Simulation summary

With LAK ΔSCF on r2SCAN geometries, we obtain for an O atom (of a hydroxyl; neighbours Zn at 1.93 Å (which has 4 O), Zn at 1.98 Å (5 O); H at 0.973 Å; 0.97 Å from the defect) at interstitial H (charge -1; as a hydroxyl; nearest metals Zn at 2.4 Å, Zn at 2.6 Å, In at 2.8 Å, Zn at 3.2 Å and In at 3.3 Å) in low-density amorphous InGaZnO<sub>4</sub> (5.53 g/cm³) (remark: a learned potential made the glass; metals trap two of the electrons, and in HSE06 such forms are almost never as stable as charge +1; without the cell's charged background, about 0.2 eV higher per unit of positive charge) an E<sub>B</sub>(O 1s) − ⟨E<sub>B</sub>(O 1s, defect-free film)⟩ of 0.74 eV.

With HSE06, we obtain for Al on Si's site next to F on O's site in α-quartz SiO2 [P3221] (charge -1, spin 1/2, about C1 symmetry, nucleus: Al with 3 O at 1.71 to 1.73 Å and 1 F at 1.76 Å, part of the defect, 2.97 Å from the atom with the most spin) (remark: this charge is never the stable one) a ²⁷Al quadrupolar coupling constant of 7.52 MHz, a η of 0.10, a Voronoi atomic spin population ρ of 0.043 electrons, a net s-electron spin within the atom's projector augmented-wave sphere of 0.001 electrons, a PAW-sphere p spin population of the atom of 0.002 electrons and a d-orbital spin population in the atom's PAW sphere of 0.001 electrons.